DFT results

Formula, Case, Method, Remark, "Adsorption energy with surface reaction, referenced to the gas-phase molecule (exothermic negative) [eV]"
CO on amorphous SiO2 with 2.1 trimethylsiloxy (OSiMe3) and 2.1 OH groups per nm², "coverage 0.69 per nm², reacted: C2H3O (with CH3 from the surface, on Si)", RPBE-D3//r²SCAN+rVV10, "not checked against measurements; one small patch, and a learned potential made the glass; the surface is metastable, as it has a lower form; other products may be lower", -0.15
"SiCl4 adsorbed on bare Ge(100), with buckled dimers (p(2×2))", "coverage 0.78 per nm², reacted: split into SiCl3 (on Ge) and Cl (on Ge), 1 Si-Cl bond opened", rev-vdW-DF2//r²SCAN+rVV10, the same calculation in r2SCAN+rVV10 missed its lab check; other products may be lower, -1.49